Calculated properties

At the transition-state theory on rev-vdW-DF2//r2SCAN+rVV10 level, Mo(CO)6 adsorbed on a full inhibitor layer of butanoic acid (bound by nPrCOOH + NH2* → C4H7O2* + NH3; 4.3 per nm²), less one molecule per cell, on a-Si₃N₄ with an areal density of 4.3 per nm² for NH₂ and 4.3 per nm² for NH (cell footprint 1.16 nm²) (remark: not checked against measurements; one patch of a glass that a learned potential made; the slab has a lower form; with estimated vibrations) shows an Arrhenius activation energy for molecular desorption (250 °C) of 0.42 eV, a log10(k_des/s⁻¹) for molecular desorption at 150 °C of 11.4, a log10(k_des/s⁻¹) for molecular desorption at 250 °C of 12.3 and a log10(k_des/s⁻¹) for molecular desorption at 350 °C of 13.0.
According to transition-state theory on optB88-vdW//r2SCAN+rVV10, NH3 adsorbed on a full inhibitor layer of acetic acid (bound by AcOH + OH* → C2H3O2* + H2O; 3.4 per nm²) on non-crystalline SiO₂ with 4.1 surface OH groups per square nanometer (cell footprint 1.45 nm²) (remark: r2SCAN+rVV10 missed its lab check on layers' densities and losses; one patch of a glass that a learned potential made; the slab has a lower form) has an Arrhenius activation energy for molecular desorption (250 °C) of 0.50 eV, a log10(k_des/s⁻¹) for molecular desorption at 150 °C of 9.7, a log10(k_des/s⁻¹) for molecular desorption at 250 °C of 10.8, a log10(k_des/s⁻¹) for molecular desorption at 350 °C of 11.6 and a log10(k_des/s⁻¹) for molecular desorption at 450 °C of 12.1.
At the transition-state theory on optB88-vdW//r2SCAN+rVV10 level, H2O adsorbed on a full inhibitor layer of butanal (bound by butanal → C4H7O* + ½ H2; 4.0 per nm²) on pristine W(110) (cell footprint 1.48 nm²) (remark: r2SCAN+rVV10 missed its lab check on layers' densities and losses) shows an Arrhenius activation energy for molecular desorption (250 °C) of 0.55 eV, a log10(k_des/s⁻¹) for molecular desorption at 150 °C of 10.7, a log10(k_des/s⁻¹) for molecular desorption at 250 °C of 12.0 and a log10(k_des/s⁻¹) for molecular desorption at 350 °C of 12.8.
According to transition-state theory on r2SCAN+rVV10, RuO4 adsorbed on a full inhibitor layer of hexafluoroacetylacetone (enol) (bound by Hhfac → C5HO2F6* + ½ H2; 2.5 per nm²) on pristine Ru(0001) (cell footprint 1.57 nm²) (remark: not checked against measurements; it binds more strongly between the inhibitors; with estimated vibrations) has an Arrhenius activation energy for molecular desorption (250 °C) of 0.28 eV, a log₁₀ of the Arrhenius prefactor for desorption of the intact molecule, in s⁻¹, at 250 °C of 15.4, a log10(k_des/s⁻¹) for molecular desorption at 150 °C of 12.0, a log10(k_des/s⁻¹) for molecular desorption at 250 °C of 12.7 and a log10(k_des/s⁻¹) for molecular desorption at 350 °C of 13.1.